Within RPBE//rev-vdW-DF2, Zn(C₂H₅)₂F* → Zn(C₂H₅)₂* + F* on Mo(110) (remark: a bond is so stretched that an adsorbate may be little more than its pieces; the path may not begin at the reactant's pose; no saddle was found on the path) is found to have a ΔE_max of the proposed path vs. adsorbed reactant of 0.00 eV. Within CCSD(T) with measured sublimation enthalpies and rev-vdW-DF2's formation energy of the solid, TaF₅(g) + 39/4 SiH₂Cl₂(g) → TaSi₂(s) + 5/4 SiF₄(g) + 13/2 SiHCl₃(g) + 13/2 H₂(g) is found to have a ΔH(298 K) of reaction of -3.94 eV. Within transition-state theory on rev-vdW-DF2//r²SCAN+rVV10, (dimethylamino)trimethylsilane adsorbed on pristine amorphous HfO₂ (1.19 nm² supercell, gas pressure 10 Pa) (remark: this method missed its lab check on desorption; one patch of a glass that a learned potential made) is found to have a log₁₀ of the equilibrium fractional surface coverage of the undissociated molecule at 250 °C, reactions excluded of -1.2. Within r²SCAN+rVV10, the reaction Mo(CO)6 → Mo(CO)5* + CO* at a full inhibitor layer of aniline (bound by aniline → C6H6N* + ½ H2; 2.0 per nm²), less one molecule per cell, on clean W(110) surface (cell footprint 1.48 nm²) (remark: not checked against measurements; other bonds change too) is found to have a reaction energy before product desorption, relative to the separated reactants of -6.35 eV. Within r²SCAN + SOC + Boltzmann transport, NiCuSb2 [P-3m1] (remark: the same calculation in r2SCAN missed its lab check) is found to have an a-axis phonon-limited resistivity at 373 K of 10.3 uOhm cm, a ρph along the c axis at 373 K of 17.8 uOhm cm and an orientationally averaged phonon-limited resistivity at 373 K of 12.0 uOhm cm. Within r²SCAN, substitutional Cr on the Ca site in α-CaF₂ (remark: this charge state isn't settled) is found to have a closest chromium–fluorine distance, charge state 0 of 2.09 Å, an off-centre displacement of the Cr atom at charge 0 of 0.00 Å, a closest chromium–fluorine distance, charge state -3 of 2.51 Å and an off-centre displacement of the Cr atom at charge -3 of 0.75 Å. Within rev-vdW-DF2, the dissociation of adsorbed SiH₄ into adsorbed SiH₃ and H on O-covered, Si-terminated tetragonal MoSi₂(112) (12.1 O nm⁻²) (1.24 nm² of surface per periodic cell) (remark: this method missed its lab check on clean surfaces' barriers; the layer has a lower arrangement that the search missed; the barrier may be too high, as the path starts above the reactants' lowest state; the surface itself rearranges; the layer rearranges into a higher form than its reference, and a lower one may exist; may include a further rebuilding of the surface) is found to have a transition-state energy relative to the gas-phase reactant of 0.88 eV. Substitutional Al on the vanadium site in hexagonal Si2 V1 [P6₂22] was studied in GGA-PBEsol (remark: not checked against measurements), where its formation energy above that of the most favorable Al site, at the V-rich extreme where the formation energy of a native defect falls to zero equals 3.68 eV, its formation energy above that of the most favorable Al site, at the Si-rich extreme where the formation energy of a native defect falls to zero equals 0.00 eV and its formation energy relative to the most stable Al site, at the midpoint of the chemical potential range equals 1.02 eV. Within r²SCAN, tetragonal Be1 Pd2 [I4/mmm] (remark: not checked against measurements) is found to have a percentage Pd s character of the projected density of states at the Fermi level of 19 %, a Pd-p fraction of the projected DOS at the Fermi energy of 5 %, a Pd-d fraction of the projected DOS at the Fermi energy of 62 %, a percentage Be s character of the projected density of states at the Fermi level of 8 % and a Be-p fraction of the projected DOS at the Fermi energy of 5 %. Within rev-vdW-DF2, an ordered monolayer of the phosphonic acid C12H27O3P (R-PO(OH)2 → RPO3H* + H*, R = dodecyl, H* on a surface anion) on bare rutile TiO2(110) (molecular coverage 2.61 nm⁻², 1 per periodic cell) (remark: this kind of calculation missed its lab check; sensitive to the slab's thickness; such changes were mostly too negative) is found to have a coating-induced work function change Δφ from the vacuum level shift under flat-band conditions of -1.17 eV. the gas-phase reaction RuCp2 + SiF(OSiH3)3 → RuCpF + Si(OSiH3)3(cyclo[CHCHCHCHCH]) (second reactant: a molecular model of a fluoride; surface modeled: silica) was studied in ωB97X-D3(BJ), where its molar reaction entropy ΔrS at T = 298 K and p = 1 bar equals 47.5 J/(mol K) and its ΔZPVE from reactants to products equals -5.5 kJ/mol. The reaction O-H* + MoCl5 → O-MoCl4* + HCl at a full inhibitor layer of 2,2,6,6-tetramethyl-3,5-heptanedione (enol) (bound by Hthd + OH* → C11H19O2* + H2O; 1.4 per nm²) on amorphous SiO₂ with 4.1 OH/nm² (1.45 nm² supercell, gas pressure 10 Pa) was studied in transition-state theory on optB88-vdW//r²SCAN+rVV10 (remark: not checked against measurements; one patch of a glass that a learned potential made; the reference layer relaxed to a lower form; the slab has a lower form; with estimated vibrations), where its Arrhenius parameter Ea for the rate constant from the adsorbed state at 400 °C equals 1.03 eV, its log10 of the first-order rate constant for reaction of the adsorbed species, in s⁻¹, at 400 °C equals 3.5, its lg(k_rev/s⁻¹), T = 400 °C equals 10.0 and its log10 γ (γ = reaction probability per collision) at 400 °C equals -7.7. The initial uptake of dicarbonyl(cyclopentadienyl)cobalt with no inhibitor on model native CuO_x surface (Cu₂O(100), 5.6 bridge-bonded OH per nm²) relative to an amorphous SiO₂ surface (4.1 OH per nm²) (precursor gas at 10 Pa) was studied in transition-state theory on HSE06-D3(BJ)//r²SCAN+rVV10 (no better than guessing on published processes) (remark: r2SCAN+rVV10 missed its lab check on sticking probabilities; first steps on ideal surfaces, not a film's selectivity; one patch of a glass that a learned potential made; the limits are for a further step that takes 1 s or no time; the slab has a lower form; this approach missed its lab check on selectivity; uptake on SiO2 may be too low; uptake on oxidised Cu may be too low), where its lower bound of log10 of the oxidized-Cu-to-SiO₂ uptake-rate ratio at 350 °C equals 3.0 and its upper bound on log10(rox-Cu/r_SiO₂) at 350 °C equals 4.2. Within ωB97M-V//ωB97X-D3(BJ), gaseous IrCp2 (name: bis(cyclopentadienyl)iridium) is found to have a C 2p contribution to the orbital from which the electron is removed in vertical ionisation of 52 %, an Ir 5d contribution to the orbital from which the electron is removed in vertical ionisation of 44 % and a √⟨r²⟩ of the orbital emptied upon vertical ionization of 2.1 Å. Within HSE06 on r²SCAN geometries, a Ga atom (bonded to 4 O; to 5 O without the defect; 3.37 Å from the defect) at interstitial H (charge +1; as a hydroxyl; nearest metals Zn at 2.3 Å, Zn at 2.6 Å, Zn at 2.6 Å, In at 2.7 Å and In at 2.8 Å) in amorphous InGaZnO_x (In/Ga/Zn molar ratio 1/1/2) (remark: such values missed their lab check; a learned potential made the glass) is found to have a ⁷¹Ga quadrupolar coupling constant C_Q of 19.4 MHz. the BBr₂ + SiBrCl₃ abstraction channel of the gas-phase BBr₃ + SiCl₃ reaction was studied in CCSD(T)//ωB97X-D3(BJ) (remark: the same calculation in ωB97M-V missed its lab check on activation energies; its basis overbinds saddles with such heavy atoms, so the barrier is probably too low), where its doublet TS enthalpy relative to isolated reactants (T = 298 K) equals 45.6 kJ/mol.